First-principles data

We ran HSE on Zn substituting for Al (site 2 of 7) in tetragonal Hf5Al11 [P4mm, no. 99] (1 in 22) (remark: doubtful: it includes the strain energy of another functional's geometry) and found that its energy of substitution is 0.10 eV.
When Hg substituting for Al (next to 6 Al, 3 Ta and 3 Ti) in rhombohedral Ti3Ta2Al2C3 [R3m, no. 160] (1 in 8) is calculated with vdW-DF2 (remark: doubtful: it includes the strain energy of another functional's geometry), the energy of substitution is 1.66 eV.